Calculated properties

With PET-OMat-S (machine-learned potential), we obtain for CaInAlSe4 (I-4) a C44 of 14.92 GPa, a Voigt-Reuss-Hill Poisson ratio ν_VRH of 0.302, a polycrystalline P-wave velocity of 2.888 km/s, a transverse acoustic velocity vT in polycrystalline form of 1.537 km/s and a ΘD (elastic) of 163.0 K.

Calculations on ZrScSi2As2 (P4mm) with PET-MAD-S 1.6 (machine-learned potential) yield a C44 of 9.66 GPa, a Voigt-Reuss-Hill Poisson ratio ν_VRH of 0.347, a polycrystalline P-wave velocity of 5.211 km/s, a transverse acoustic velocity vT in polycrystalline form of 2.521 km/s and a ΘD (elastic) of 320.2 K.

Calculations on Sc3Bi2 (R-3m) with PET-OMat-S (machine-learned potential) yield a C44 of 30.84 GPa, a Voigt-Reuss-Hill Poisson ratio ν_VRH of 0.296, a polycrystalline P-wave velocity of 3.460 km/s, a transverse acoustic velocity vT in polycrystalline form of 1.861 km/s and a ΘD (elastic) of 205.6 K.

Calculations on Ga3Co4Fe (P4/mmm) with MACE-MPA-0 (machine-learned potential) yield a C44 of 118.0 GPa, a Voigt-Reuss-Hill Poisson ratio ν_VRH of 0.290, a polycrystalline P-wave velocity of 5.857 km/s, a transverse acoustic velocity vT in polycrystalline form of 3.184 km/s and a ΘD (elastic) of 463.0 K.

With GFN1-xTB (tight binding), we obtain for In5GaP6 (P3m1) a C44 of 21.60 GPa, a Voigt-Reuss-Hill Poisson ratio ν_VRH of 0.332, a theoretical Vickers hardness (Hv, empirical model) of 3.947 GPa, a polycrystalline P-wave velocity of 4.831 km/s, a transverse acoustic velocity vT in polycrystalline form of 2.424 km/s and a ΘD (elastic) of 273.9 K.

Calculations on In3Ga2As4Sb (R3m) with DFT (PBEsol) yield a C44 of 24.48 GPa, a Voigt-Reuss-Hill Poisson ratio ν_VRH of 0.285, a theoretical Vickers hardness (Hv, empirical model) of 4.175 GPa, a polycrystalline P-wave velocity of 4.080 km/s, a transverse acoustic velocity vT in polycrystalline form of 2.235 km/s and a ΘD (elastic) of 246.8 K.

Calculations on titanium(IV) nitride (Ti3N4) (R-3m) with DFT (PBEsol) yield a C44 of 109.2 GPa, a Voigt-Reuss-Hill Poisson ratio ν_VRH of 0.363, a polycrystalline P-wave velocity of 8.207 km/s, a transverse acoustic velocity vT in polycrystalline form of 3.809 km/s and a ΘD (elastic) of 599.2 K.

With MACE-MPA-0 (machine-learned potential), we obtain for PtPdZn8 (P4/m) a C44 of 47.91 GPa, a Voigt-Reuss-Hill Poisson ratio ν_VRH of 0.342, a polycrystalline P-wave velocity of 3.934 km/s, a transverse acoustic velocity vT in polycrystalline form of 1.926 km/s and a ΘD (elastic) of 264.6 K.